the aqueous equilibrium [MoO(OH)3(H2O)] + C5H8O2 ⇌ [MoO(C5H7O2)(OH)2(H2O)] + H2O, ligand, in any protonation state: acetylacetonate by ωB97M-V/SMD//B3LYP-D4 with 12 explicit outer waters (remark: not checked against measurements, and ωB97M-V/SMD's mean absolute error on binding constants is 2.5 log units) => log K value for the reaction at 25 °C 4.1, ΔG° of reaction at 25 °C -23.2 kJ mol⁻¹
the aqueous equilibrium [Ti(C2O4)(OH)2(H2O)2] + C2H2O4 ⇌ [Ti(C2O4)2(H2O)3] + H2O, ligand, in any protonation state: oxalate by ωB97M-V/C-PCM//B3LYP-D4 with no outer waters (remark: not checked against measurements, and ωB97M-V/SMD's mean absolute error on binding constants is 9.3 log units) => log K value for the reaction at 25 °C -3.4
Pt(OH)₄(H₂O)₂ + C₂H₂O₄ = Pt(C₂O₄)(OH)₂(H₂O)₂ + 2 H₂O (aqueous), ligand, in any protonation state: oxalate by DLPNO-CCSD(T)/CBS//B3LYP-D4 plus ωB97M-V/SMD solvation with no outer waters (remark: not checked against measurements, and ωB97M-V/SMD's mean absolute error on binding constants is 9.3 log units) => log K value for the reaction at 25 °C 14.6
reaction of aqueous TeO(OH)₂(H₂O) with C₂H₄O₂ to form Te(C₂H₃O₂)(OH)₃(H₂O), ligand, in any protonation state: acetate by DLPNO-CCSD(T)/CBS//B3LYP-D4 plus ωB97M-V/SMD solvation with no outer waters (remark: not checked against measurements, and ωB97M-V/SMD's mean absolute error on binding constants is 9.3 log units) => log K value for the reaction at 25 °C -0.8
RuO(OH)₄ + C₄H₆O₆ = RuO₂(C₄H₄O₆)(H₂O) + 2 H₂O (aqueous), ligand, in any protonation state: L-tartrate by PBE0-D3(BJ)/SMD//B3LYP-D4 with 12 explicit outer waters (remark: not checked against measurements, and ωB97M-V/SMD's mean absolute error on binding constants is 2.5 log units; a structure keeps a stray imaginary mode) => log K value for the reaction at 25 °C 6.4
ligand-exchange equilibrium [WO₂(HPO₄)(OH)(H₂O)₂]⁻ + H₃PO₄ ⇌ [WO₂(H₂PO₄)₂(OH)(H₂O)]⁻ + H₂O in water, ligand, in any protonation state: phosphate by r2SCAN-D4/SMD//B3LYP-D4 with no outer waters (remark: not checked against measurements, and ωB97M-V/SMD's mean absolute error on binding constants is 9.3 log units) => log K value for the reaction at 25 °C 6.6
ligand-exchange equilibrium [RuO(OH)₄] + C₃H₄O₄ ⇌ [RuO₂(C₃H₃O₄)(OH)(H₂O)] + H₂O in water, ligand, in any protonation state: malonate by ωB97M-V/SMD//B3LYP-D4 with 12 explicit outer waters (remark: not checked against measurements, and ωB97M-V/SMD's mean absolute error on binding constants is 2.5 log units; a structure keeps a stray imaginary mode) => log K value for the reaction at 25 °C 2.5, ΔG° of reaction at 25 °C -14.5 kJ mol⁻¹
the aqueous equilibrium [Ti(OH)4(H2O)2] + C6H15NO3 ⇌ [Ti(C6H13NO3)(OH)2] + 4 H2O, ligand, in any protonation state: triethanolamine by LC-ωPBE-D3(BJ)/SMD//B3LYP-D4 with no outer waters (remark: not checked against measurements, and ωB97M-V/SMD's mean absolute error on binding constants is 9.3 log units) => log K value for the reaction at 25 °C 16.7
ligand-exchange equilibrium [Ti(OH)₄(H₂O)₂] + NH₃ ⇌ [Ti(NH₃)(OH)₄(H₂O)] + H₂O in water by PBE0-D3(BJ)/SMD//B3LYP-D4 with no outer waters (remark: not checked against measurements, and ωB97M-V/SMD's mean absolute error on binding constants is 9.3 log units) => log K value for the reaction at 25 °C 3.7
aqueous equilibrium [TaO(OH)₄(H₂O)]⁻ + C₂H₄O₃ ⇌ [Ta(C₂H₂O₃)(OH)₄]⁻ + 2 H₂O, ligand, in any protonation state: glycolate by ωB97M-V/C-PCM//B3LYP-D4 with no outer waters (remark: not checked against measurements, and ωB97M-V/SMD's mean absolute error on binding constants is 9.3 log units) => log K value for the reaction at 25 °C 13.5
ligand-exchange equilibrium [As(C₂H₄NO₂)(OH)₂] + C₂H₅NO₂ ⇌ [As(C₂H₄NO₂)₂(OH)] + H₂O in water, ligand, in any protonation state: glycinate by DLPNO-CCSD(T)/CBS//B3LYP-D4 plus ωB97M-V/SMD solvation with no outer waters (remark: not checked against measurements, and ωB97M-V/SMD's mean absolute error on binding constants is 9.3 log units) => log K value for the reaction at 25 °C -3.8
the aqueous equilibrium [Hf(OH)2(H2O)6]²⁺ + C2H6O2 ⇌ [Hf(C2H5O2)(OH)(H2O)6]²⁺ + H2O, ligand, in any protonation state: ethylene glycol by r2SCAN-D4/SMD//B3LYP-D4 with no outer waters (remark: not checked against measurements, and ωB97M-V/SMD's mean absolute error on binding constants is 9.3 log units) => log K value for the reaction at 25 °C 0.5
the aqueous equilibrium [Ge(HPO4)(OH)3]⁻ + H3PO4 ⇌ [Ge(H2PO4)2(OH)3]⁻, ligand, in any protonation state: phosphate by ωB97M-V/SMD//B3LYP-D4 with no outer waters (remark: not checked against measurements, and ωB97M-V/SMD's mean absolute error on binding constants is 9.3 log units) => log K value for the reaction at 25 °C 3.4, ΔG° of reaction at 25 °C -19.5 kJ mol⁻¹
aqueous equilibrium [Ge(OH)₅]⁻ + C₂H₅NO₂ ⇌ [Ge(C₂H₃NO₂)(OH)₃]⁻ + 2 H₂O, ligand, in any protonation state: acetohydroxamate by DLPNO-CCSD(T)/CBS//B3LYP-D4 plus ωB97M-V/SMD solvation with no outer waters (remark: not checked against measurements, and ωB97M-V/SMD's mean absolute error on binding constants is 9.3 log units) => log K value for the reaction at 25 °C 9.2
reaction of [Hf(C₂H₅NO₂)(OH)₂(H₂O)₃]²⁺ with C₂H₅NO₂ in water to give [Hf(C₂H₄NO₂)(C₂H₅NO₂)(OH)(H₂O)₃]²⁺ and H₂O, ligand, in any protonation state: glycinate by LC-ωPBE-D3(BJ)/SMD//B3LYP-D4 with no outer waters (remark: not checked against measurements, and ωB97M-V/SMD's mean absolute error on binding constants is 9.3 log units) => log K value for the reaction at 25 °C 4.3
reaction of [TiO(C₂H₄O₂)(H₂O)₄]²⁺ with C₂H₄O₂ in water to give [TiO(C₂H₄O₂)₂(H₂O)₃]²⁺ and H₂O, ligand, in any protonation state: acetate by ωB97M-V/SMD//B3LYP-D4 with 12 explicit outer waters (remark: not checked against measurements, and ωB97M-V/SMD's mean absolute error on binding constants is 2.5 log units) => log K value for the reaction at 25 °C -1.9, ΔG° of reaction at 25 °C 10.8 kJ mol⁻¹
aqueous [MoO₃(OH)]⁻ + C₆H₆O₃ ⇌ [MoO₃(C₆H₅O₃)(H₂O)]⁻, ligand, in any protonation state: maltolate by DLPNO-CCSD(T)/CBS//B3LYP-D4 plus ωB97M-V/SMD solvation with no outer waters (remark: not checked against measurements, and ωB97M-V/SMD's mean absolute error on binding constants is 9.3 log units) => log K value for the reaction at 25 °C 0.7
the aqueous equilibrium [Hf(OH)2(H2O)6]²⁺ + C6H6O ⇌ [Hf(C6H5O)(OH)(H2O)6]²⁺ + H2O, ligand, in any protonation state: phenolate by r2SCAN-D4/SMD//B3LYP-D4 with 12 explicit outer waters (remark: not checked against measurements, and ωB97M-V/SMD's mean absolute error on binding constants is 2.5 log units) => log K value for the reaction at 25 °C 2.1
ligand-exchange equilibrium [Sb(C₂H₄NO₂)(OH)₂(H₂O)] + C₂H₅NO₂ ⇌ [Sb(C₂H₄NO₂)₂(OH)(H₂O)] + H₂O in water, ligand, in any protonation state: glycinate by PBE0-D3(BJ)/SMD//B3LYP-D4 with no outer waters (remark: not checked against measurements, and ωB97M-V/SMD's mean absolute error on binding constants is 9.3 log units) => log K value for the reaction at 25 °C -0.6
ligand-exchange equilibrium [TeO(OH)₂(H₂O)₂] + H₃PO₄ ⇌ [Te(H₂PO₄)(OH)₃(H₂O)] + H₂O in water, ligand, in any protonation state: phosphate by ωB97M-V/SMD//B3LYP-D4 with 12 explicit outer waters (remark: not checked against measurements, and ωB97M-V/SMD's mean absolute error on binding constants is 2.5 log units) => log K value for the reaction at 25 °C 0.2, ΔG° of reaction at 25 °C -1.1 kJ mol⁻¹
the aqueous equilibrium [ReO3(OH)(H2O)] + H3PO4 ⇌ [ReO3(H2PO4)(H2O)2], ligand, in any protonation state: phosphate by r2SCAN-D4/SMD//B3LYP-D4 with 12 explicit outer waters (remark: not checked against measurements, and ωB97M-V/SMD's mean absolute error on binding constants is 2.5 log units; a species may have a lower form) => log K value for the reaction at 25 °C -1.0
ligand-exchange equilibrium [Zr(OH)₄(H₂O)₂] + C₇H₆O₃ ⇌ [Zr(C₇H₅O₃)(OH)₃(H₂O)₂] + H₂O in water, ligand, in any protonation state: salicylate by PBE0-D3(BJ)/SMD//B3LYP-D4 with no outer waters (remark: not checked against measurements, and ωB97M-V/SMD's mean absolute error on binding constants is 9.3 log units) => log K value for the reaction at 25 °C 6.7
reaction [MoO₄]²⁻ + C₆H₆O₃ ⇌ [MoO₃(C₆H₅O₃)(OH)]²⁻ in aqueous solution, ligand, in any protonation state: maltolate by PBE0-D3(BJ)/SMD//B3LYP-D4 with no outer waters (remark: not checked against measurements, and ωB97M-V/SMD's mean absolute error on binding constants is 9.3 log units) => log K value for the reaction at 25 °C -7.7
ligand exchange [Pt(OH)₄(H₂O)₂] + HSO₄⁻ + H⁺ → [Pt(SO₄)(OH)₂(H₂O)₃] + H₂O in water, ligand, in any protonation state: sulfate by DLPNO-CCSD(T)/CBS//B3LYP-D4 plus ωB97M-V/SMD solvation with no outer waters and a literature proton hydration energy (remark: not checked against measurements, and ωB97M-V/SMD's mean absolute error on binding constants is 9.3 log units) => log K value for the reaction at 25 °C 6.6
displacement of 2 H₂O from [TiO(H₂O)₅]²⁺(aq) by C₆H₆O₃(aq) to form [Ti(C₆H₅O₃)(OH)(H₂O)₃]²⁺(aq), ligand, in any protonation state: maltolate by r2SCAN-D4/SMD//B3LYP-D4 with 12 explicit outer waters (remark: not checked against measurements, and ωB97M-V/SMD's mean absolute error on binding constants is 2.5 log units) => log K value for the reaction at 25 °C 9.5
the aqueous equilibrium [Ru(OH)4(H2O)2] + H3PO4 ⇌ [Ru(H2PO4)(OH)3(H2O)2] + H2O, ligand, in any protonation state: phosphate by r2SCAN-D4/SMD//B3LYP-D4 with no outer waters (remark: not checked against measurements, and ωB97M-V/SMD's mean absolute error on binding constants is 9.3 log units) => log K value for the reaction at 25 °C 9.3
the aqueous equilibrium [TaO(OH)4(H2O)]⁻ + C4H6O5 ⇌ [Ta(C4H3O5)(OH)3]⁻ + 3 H2O, ligand, in any protonation state: L-malate by PBE0-D3(BJ)/SMD//B3LYP-D4 with no outer waters (remark: not checked against measurements, and ωB97M-V/SMD's mean absolute error on binding constants is 9.3 log units) => log K value for the reaction at 25 °C 18.9
[WO₄]2- + C₃H₆O₃ = [WO₃(C₃H₄O₃)]2- + H₂O (aqueous), ligand, in any protonation state: L-lactate by ωB97M-V/SMD//B3LYP-D4 with no outer waters (remark: not checked against measurements, and ωB97M-V/SMD's mean absolute error on binding constants is 9.3 log units) => log K value for the reaction at 25 °C 7.3, ΔG° of reaction at 25 °C -41.6 kJ mol⁻¹
ligand-exchange equilibrium [MoO(OH)₃(H₂O)] + C₂H₈O₇P₂ ⇌ [MoO(C₂H₆O₇P₂)(OH)(H₂O)₂] + H₂O in water, ligand, in any protonation state: 1-hydroxyethane-1,1-diphosphonate by ωB97M-V/C-PCM//B3LYP-D4 with no outer waters (remark: not checked against measurements, and ωB97M-V/SMD's mean absolute error on binding constants is 9.3 log units) => log K value for the reaction at 25 °C 9.7
aqueous 1:1 reaction between [Ge(OH)₆]²⁻ and neutral C₂H₄O₃ yielding [Ge(C₂H₂O₃)(OH)₄]²⁻ with loss of 2 H₂O, ligand, in any protonation state: glycolate by PBE0-D3(BJ)/SMD//B3LYP-D4 with 12 explicit outer waters (remark: not checked against measurements, and ωB97M-V/SMD's mean absolute error on binding constants is 2.5 log units) => log K value for the reaction at 25 °C 11.6
aqueous [VO₂(OH)₂]⁻ + C₆H₆O₂ ⇌ [VO(C₆H₄O₂)(OH)₂(H₂O)]⁻, ligand, in any protonation state: catecholate by PBE0-D3(BJ)/SMD//B3LYP-D4 with no outer waters (remark: not checked against measurements, and ωB97M-V/SMD's mean absolute error on binding constants is 9.3 log units) => log K value for the reaction at 25 °C -3.3